Task: estimate the transition-state theory on RPBE-D3(0) on r2SCAN+rVV10 geometries result for one Si atom on free-standing monolayer 1H-WS2 with one S vacancy in the upper face (remark: not checked against measurements; bonds of the sheet break open; the atom probably desorbs more easily than it passes; assumes that the spin changes freely; rough, by a factor of ten or more; no tunnelling).
Answer: log10 of the penetration rate constant in s⁻¹ from the landing site when arriving from above, 25 °C -61.2 and log10 of the penetration rate constant in s⁻¹ from the landing site when arriving from above, 400 °C -20.1

Q: What does PBE0-D3(BJ)/SMD//B3LYP-D4 give for hydrolytic cleavage of the silicon–oxygen bond of the SiGe model compound SiH2(GeH3)-OH by H3O⁺ in aqueous acid (3 added explicit waters, c(etchant) = 1 mol/L, along the associative path) (remark: this method missed its lab check; in ωB97M-V/SMD it lies below a neighboring minimum, so is no barrier from that side; probably too high, as the hydronium must stay beside the bond)?
A: The first transition-state free energy with respect to infinitely separated reactants (silicon–oxygen bond formation and hydrogen transfer, 25 °C) is 41.9 kJ mol⁻¹ and the ΔG(separated reactants → TS2) for Si–O bond cleavage with transfer of hydrogen at 25 °C is 44.2 kJ mol⁻¹.

Q: What does binary-encounter-Bethe (BEB) theory on G0W0 levels//ωB97X-D3(BJ) give for gaseous SiCl(OEt) (name: chloro(ethoxo)silicon) (remark: not checked against measurements)?
A: The electron-impact ionisation rate coefficient for Maxwellian electrons at kT = 2 eV is 3.2e-16 m³/s, the electron-impact ionisation rate coefficient for Maxwellian electrons at kT = 3 eV is 2.7e-15 m³/s, the electron-impact ionisation rate coefficient for Maxwellian electrons at kT = 5 eV is 1.8e-14 m³/s and the electron-impact ionisation rate coefficient for Maxwellian electrons at kT = 10 eV is 9.7e-14 m³/s.

Task: estimate the r²SCAN result for an O atom (bonded to 2 Ga and 2 Zn; 3.33 Å from the defect) at interstitial H (charge +1; as a hydroxyl; nearest metals Ga at 2.4 Å, Zn at 2.7 Å, Ga at 2.8 Å, Zn at 2.8 Å and Ga at 3.4 Å) in amorphous ternary oxide containing gallium and zinc in a mole ratio of 1 to 1 (remark: not checked against measurements; a learned potential made the glass; without the cell's charged background, about 0.2 eV higher per unit of positive charge; with the core hole its sign may differ).
Answer: initial-state contribution to the O 1s binding energy shift from the average over O atoms in the defect-free film 0.55 eV and initial-state ΔBE(O 1s) vs. the same atom without the defect -0.16 eV

Q: What does r2SCAN-D4/SMD//B3LYP-D4 give for the hydrolysis of the Si-Si bond in Si(SiH3)F2-SiH3 (a cluster model of silicon) in aqueous solution (model with 4 extra explicit waters, reacting associatively in pure water) (remark: this method missed its lab check)?
A: The Gibbs free energy of the reactant complex relative to the separated reactants at 25 °C is 23.9 kJ mol⁻¹, the first transition-state free energy with respect to infinitely separated reactants (silicon–oxygen bond formation and hydrogen transfer, 25 °C) is 32.2 kJ mol⁻¹, the free energy of the adduct intermediate relative to the isolated reactants at 25 °C is 18.3 kJ mol⁻¹, the relative Gibbs free energy of transition state 2 at 25 °C (Si–Si bond cleavage and H transfer, separated reactants taken as zero) is 68.7 kJ mol⁻¹ and the ΔGPC relative to isolated reactants (T = 25 °C) is -100.3 kJ mol⁻¹.

Q: What does HSE give for Zn on Si's site in zinc-blende SiGe (F-43m) (an ordered alloy, charge 0, spin 1, about C3v symmetry, nucleus: Ge with 3 Si at 2.37 to 2.40 Å and 1 Zn at 2.46 Å, with the most spin, mean of 3 alike) (remark: probably depends on the cell's size; the isotropic part lacks core polarization)?
A: The principal HFCC A(⁷³Ge), smallest in magnitude is -6.22 MHz, the ⁷³Ge hyperfine principal value A2 (ordered by magnitude) is -6.85 MHz and the germanium-73 hyperfine interaction along the principal axis of strongest coupling is -21.0 MHz.

Q: What does r2SCAN ΔSCF give for a Zn atom (neighbours O at 1.91, 1.93, 2.09 and 2.12 Å; nearest metal Zn at 2.80 Å) in amorphous In-Ga-Zn-O (In:Ga:Zn = 5:1:6) (quenched sample no. 7, free of defects) (remark: not checked against measurements; a learned potential made the glass)?
A: The EB(Zn 2p) − ⟨EB(Zn 2p, defect-free film)⟩ is 0.57 eV.

Q: What does DD-PBE0 on HSE06 geometries give for Li on Ga's site next to Zr on Ga's site in β-Ga2O3 (C2/m) (charge 0, spin 1/2, on the Ga site with 4 O at a mean 1.84 Å and the Ga site with 6 O at a mean 2.00 Å, about C1 symmetry, nucleus: Zr with 6 O at 1.92 to 2.29 Å, part of the defect, 4.48 Å from the atom with the most spin)?
A: The ⁹¹Zr nuclear quadrupole coupling constant (NQCC) is -52.1 MHz and the net spin within the atom's Voronoi cell is 0.000 electrons.

Task: estimate the HSE result for C on O's site next to interstitial Li in α-quartz SiO2 (P3221) (in its lowest form at each charge) (remark: the supercell may bias an open shell's anisotropy; not checked against measurements).
Answer: ε(0/-1) − E_VBM at ΔV/V = -1.5% (hydrostatic) 4.322 eV, ε(0/-1) − E_VBM at ΔV/V = +1.5% (hydrostatic) 4.306 eV, thermodynamic transition level ε(0/-1) relative to the valence band maximum under -2% biaxial strain in the (001) plane 4.326 eV, thermodynamic transition level ε(0/-1) relative to the valence band maximum under +2% biaxial strain in the (001) plane 4.293 eV, defect level E(0/-1) − Ev in the most stable orientation, uniaxially stressed along [100] to -1% strain 4.320 eV and defect level E(0/-1) − Ev in the most stable orientation, uniaxially stressed along [100] to +1% strain 4.304 eV

Q: What does HSE give for Se on a lattice site next to Ge on a lattice site in diamond cubic Si (Fd-3m) (net spin moment: 0 μB for charge +2, 1 μB for charge +1)?
A: The (+2/+1) CTL above the VBM is 0.56 eV and the (+2/+1) CTL below the CBM is 0.58 eV.

Task: estimate the r2SCAN+rVV10 result for a surface Cu atom (bonded to 9 Cu, and to Al of the adsorbate; level with the adsorbate-free surface's top heavy atom; one of 2 alike) beside the adsorbed product of the step AlHMe2 → AlMe2* + H* on clean Cu(111) (adsorbate coverage of 1.14 per nm²) (remark: the product may have lower forms).
Answer: shortest Cu-Cu bond distance 2.49 Å, longest Cu-Cu bond distance 2.56 Å and surface–adsorbate Cu–Al bond length 2.64 Å

Task: estimate the harmonic transition-state theory on optB88-vdW//rev-vdW-DF2 result for the reaction Sc(acac)3* → Sc(CH3C(O)CHC(CH2)O)(acac)2* + H* on Al/Sc-terminated Al3Sc(111) precovered with 10.3 Sc per nm² (2.03 nm² cell, acac: acetylacetonate) (remark: the same calculation in rev-vdW-DF2 missed its lab check on clean surfaces' barriers; the surface itself rearranges; may be too fast, as any rise to the separated fragments isn't counted).
Answer: log10 of the reactive sticking coefficient at 300 °C 0.0

Task: estimate the ωB97X-D3(BJ) result for the exchange reaction Ti(CH3)2Cl2(g) + Al(CH3)3(g) → Ti(CH3)3Cl(g) + Al(CH3)2Cl(g).
Answer: reacting Ti-Cl bond length in reactant 1 2.19 Å, Mayer bond order of the reacting Ti-Cl bond in the first reactant 1.10, atomic charge of Ti in the first reactant from Hirshfeld population analysis 0.48 e, Al–C interatomic distance for the bond undergoing reaction in the second reactant 1.96 Å, MBO of the reacting Al–C bond in reactant 2 1.05 and q_Hirshfeld(Al) in reactant 2 0.59 e

Task: estimate the r2SCAN+rVV10//rev-vdW-DF2 result for the reaction Ni(Me-amd)2* → Ni(Me-amd)* + Me-amd* on Al/Ni-terminated NiAl(110) precovered with 4.9 CN per nm² (1.64 nm² cell, Me-amd: N,N'-dimethylacetamidinate) (remark: the same calculation in rev-vdW-DF2 missed its lab check on clean surfaces' barriers; the saddle has no imaginary mode on a rigid slab; the barrier may be too low, as DFT didn't follow the whole path).
Answer: activation energy (Ea) relative to the adsorbed reactant state 0.77 eV

Q: What does r2SCAN with semicore states give for an O atom (bonded to 2 Ga and 1 Zn at 1.86 to 1.89 Å) in amorphous ternary oxide containing gallium and zinc in a mole ratio of 5 to 1 (quenched sample no. 5, free of defects) (remark: such values missed their lab check; a learned potential made the glass)?
A: The C_Q (e²qQ/h) of ¹⁷O is 5.21 MHz.

Q: What does r²SCAN give for an O atom (bonded to 2 In and 2 Ga; 3.85 Å from the defect) at interstitial H (charge -1; as H on metal; nearest metals In at 1.8 Å, In at 2.0 Å, In at 3.0 Å, In at 3.4 Å and Ga at 3.5 Å) in amorphous In-Ga oxide (In:Ga = 2:1) (remark: such values missed their lab check; a learned potential made the glass; usually not the lowest form at this charge; includes a lasting rearrangement of the glass)?
A: The C_Q (e²qQ/h) of ¹⁷O is -2.08 MHz and the electric field gradient asymmetry parameter is 0.42.

Task: estimate the rev-vdW-DF2 result for the band of the skeletal bend at Hf bonded to Ge and three N (mixed with the skeletal bend at N bonded to two C and Hf; torsion of CH3 bonded to N; one mode per cell) at the reacting site after the step Ge-H* + Hf(NMe2)4 → Ge-Hf(NMe2)3* + HNMe2 on H-terminated Ge(111) (one H per surface Ge atom) (supercell cross-section 1.2 nm²) (remark: not checked against measurements; the product may have lower forms).
Answer: IR intensity per cell from the dynamic dipole normal to the surface 7.4 km/mol

Q: What does RPBE ΔSCF on r2SCAN+rVV10 geometries give for a surface Ru atom (bonded to H and 9 Ru; level with the adsorbate-free surface's top heavy atom) beside intact adsorbed Zr(NEtMe)4 on clean Ru(0001) (adsorbate coverage of 0.63 per nm²) (remark: its lab check passed, but had no case like this)?
A: The binding energy of the Ru 3d5/2 photoemission line (zero at the Fermi level, calibrated using one measured line) is 279.69 eV and the Ru 3d5/2 binding energy shift relative to the substrate peak is -0.31 eV.

Q: What does HISS give for the H interstitial next to an As vacancy defect in zinc-blende GaAs (F-43m) (net spin moment: 1 μB for charge -1, 0 μB for charge -2) (remark: one charge is never the lowest (negative U); the same atoms are lower as another defect; from an extrapolated curve; such values missed their lab check)?
A: The energy released on relaxing charge state -1 from the equilibrium geometry of charge state -2 to its own is 0.62 eV.

Task: estimate the r2SCAN-D4/SMD//B3LYP-D4 result for Si-O bond breaking by OH⁻(aq) in SiO2 modeled as a SiF3-OSi(OH)3 cluster (2 added explicit waters, c(etchant) = 1 mol/L, along the associative path) (remark: this method missed its lab check).
Answer: Gibbs free energy of the reactant complex relative to the separated reactants at 25 °C -37.0 kJ mol⁻¹, first transition-state free energy with respect to infinitely separated reactants (silicon–oxygen bond formation and hydrogen transfer, 25 °C) -25.9 kJ mol⁻¹, Gibbs free energy at 25 °C of adduct intermediate Int1 referenced to the infinitely separated reactants -97.5 kJ mol⁻¹, G_rel of intermediate 2 (adduct, 25 °C, reference: reactants at infinite separation) -59.8 kJ mol⁻¹, relative Gibbs energy of transition state 3 (Si-O cleavage and 2 H transfers, separated reactants = 0, 25 °C) -33.1 kJ mol⁻¹ and ΔGPC relative to isolated reactants (T = 25 °C) -92.2 kJ mol⁻¹

Task: estimate the r2SCAN with semicore states result for a Ga atom (bonded to 5 O at 1.85 to 2.03 Å) in amorphous In-Ga oxide (In:Ga = 1:5) (defect-free, quenched sample 6) (remark: such values missed their lab check; a learned potential made the glass).
Answer: NQCC C_Q for Ga-71 12.0 MHz

Task: estimate the r2SCAN+rVV10 result for the reaction O-H* + Ti(OEt)4 → O-Ti(OEt)3* + EtOH (first ligand exchange) on anatase TiO2(001) ALD starting surface with 4.7 terminal hydroxyls (OH) per nm² (periodic surface cell, 1.28 nm²) (remark: not checked against measurements; other bonds change too; the path is probably at a poor site).
Answer: overall reaction energy, from separated reactants to separated products -0.90 eV and product desorption energy 0.69 eV

Q: What does HSE give for a N self-interstitial next to Fe substituting for Ga in wurtzite GaN (charge 0, spin 2, about Cs symmetry, nucleus: N with 3 Ga at 1.92 to 1.95 Å and 1 Fe at 1.99 Å, 1.99 Å from the atom with the most spin, mean of 2 alike)?
A: The ¹⁴N HFC principal value Aii (lowest in magnitude) is 4.02 MHz, the intermediate-magnitude principal value of the ¹⁴N hyperfine tensor is 4.64 MHz, the largest-magnitude principal value of the ¹⁴N hyperfine tensor is 7.16 MHz and the core-polarization correction to the ¹⁴N Fermi-contact hyperfine coupling is -1.26 MHz.

Q: What does PBEsol on HSE06 geometries give for the H interstitial next to Ga substituting for Al in theta-Al2O3 (charge 0, spin 1/2, on the Al site with 4 O at a mean 1.77 Å, about C1 symmetry, nucleus: O with 3 Al at 1.77 to 1.88 Å, 2.22 Å from the atom with the most spin) (remark: this charge is never the stable one)?
A: The isotropic part of the ¹⁷O hyperfine tensor is -38.0 MHz, the ¹⁷O anisotropic hfi parameter (A∥ − a)/2 is -6.95 MHz, the quadrupolar coupling constant χ of oxygen-17 is 2.74 MHz and the net spin within the atom's Voronoi cell is 0.042 electrons.

Task: estimate the PBEsol on r2SCAN+rVV10 geometries result for Sr5Ti4O13:Pb (Ruddlesden-Popper structure, 2 Pb in place of Sr per 2 f.u.) (most stable configuration found, zero-stress relaxation, SG P-1, axes a ≤ b as in the ideal Ruddlesden-Popper cell) (remark: not checked against measurements).
Answer: mean Born effective charge Z*aa of Ti 7.14 e, average Born effective charge of Ti along the b axis 6.75 e, site-averaged BEC of Ti along c 6.64 e, mean Born effective charge Z*aa of O -3.23 e, average Born effective charge of O along the b axis -3.11 e and site-averaged BEC of O along c -3.12 e

Task: estimate the r2SCAN ΔSCF on r2SCAN+rVV10 geometries result for a surface Ni atom (bonded to 5 Si, and to I of the adsorbate; level with the adsorbate-free surface's top heavy atom) beside intact adsorbed SiI4 on bare (010) surface of NiSi (space group Pnma, b < a and b < c) (adsorbate coverage of 0.89 per nm²) (remark: its lab check passed, but had no case like this; the thin slab distorts; the surface is metastable, as it has a lower form; partly dissociated, with a bond stretched by over 18%; its calibration, in a metal, may not carry over; at best metastable, as a reacted form is lower).
Answer: binding energy of the Ni 2p3/2 photoemission line (zero at the Fermi level, calibrated using one measured line) 852.79 eV

Q: What does HSE06 + transition-state theory with r2SCAN prefactors give for an interstitial N2 molecule in amorphous In-Ga-Zn oxide (In:Ga:Zn = 2:3:1) (mean over sites beside voids) (remark: a learned potential made the glass; not checked against measurements; a lower hop is often missed; one hop doesn't show how mobile it is)?
A: The log10 of the lowest-barrier hop rate per second for N2 migration, charge 0, at 100 °C is -16.2, the log10 of the lowest-barrier hop rate per second for N2 migration, charge 0, at 250 °C is -8.0 and the log10 of the lowest-barrier hop rate per second for N2 migration, charge 0, at 400 °C is -3.4.

Task: estimate the B3LYP-D4/C-PCM with no outer waters result for aqueous [Ca(H2SiO4)(H2O)6] (capped octahedral, singlet, ligand bound by 1 O, protonated at O ×2; ligand, in any protonation state: silicate).
Answer: maximum harmonic vibrational wavenumber 3852 1/cm

Task: estimate the PBE0-D3(BJ)//ωB97X-D3(BJ) result for the gas-phase protolysis Si(CH3)3(N(CH3)2) + CH3C(O)OH → Si(CH3)2(N(CH3)2)(OC(CH3)(O)) + CH4 (remark: the same calculation in ωB97M-V missed its lab check on activation energies).
Answer: activation enthalpy at 298 K relative to the separated reactants on the singlet surface 142.2 kJ mol⁻¹

Q: What does DD-RSH-CAM give for Au substituting for La in hexagonal La2O3 (remark: a further charge may be stable)?
A: The lowest stable charge state q is -4 e.

Q: What does PBEsol on HSE06 geometries give for N on a lattice site next to Mg on a lattice site in diamond (C) (charge +1, spin 1, about C3v symmetry, nucleus: C with 4 C at 1.52 to 1.55 Å, 2.32 Å from the atom with the most spin, mean of 6 alike)?
A: The ¹³C Fermi contact term a is 10.2 MHz, the anisotropic ¹³C HFC A_aniso (A∥ = A_iso + 2A_aniso) is 2.44 MHz and the net spin within the atom's Voronoi cell is 0.036 electrons.

Q: What does LC-ωPBE-D3(BJ)/SMD//B3LYP-D4 give for two-HF cleavage of the B-O bond of the BSG cluster BF2-OSi(OH)3, aqueous phase (3 extra explicit H2O, [preassociated etchant] = 1 M, associative mechanism) (remark: this method missed its lab check)?
A: The Gibbs free energy of the reactant complex relative to the separated reactants at 25 °C is 21.1 kJ mol⁻¹, the ΔG(separated reactants → TS1) for B-F formation with 3 H transfers at 25 °C is 20.4 kJ mol⁻¹, the Gibbs free energy at 25 °C of adduct intermediate Int1 referenced to the infinitely separated reactants is -36.6 kJ mol⁻¹, the G_rel of intermediate 2 (adduct, 25 °C, reference: reactants at infinite separation) is -22.0 kJ mol⁻¹ and the ΔGPC relative to isolated reactants (T = 25 °C) is -54.8 kJ mol⁻¹.